[G0W0@r2SCAN] Bi2WO6 (Pca21), on the r2SCAN structure: computed bandgap energy = 3.7 eV
[hybrid DFT (HSE06)] CsCl-type CsBr (Pm-3m), using the r2SCAN-rVV10 relaxed structure: computed bandgap energy = 5.8 eV; vs experiment: band gap = 7.5 eV (mean value)
[r2SCAN+rVV10] ZrSiS (P4/nmm) (remark: the same as without the splitting, since it is a metal in r²SCAN+rVV10): ω_max(Γ) with LO-TO splitting = 348 cm^-1
[HSEsol] helvite (Be3Mn4Si3O12S): formation energy = -2.6 eV atom⁻¹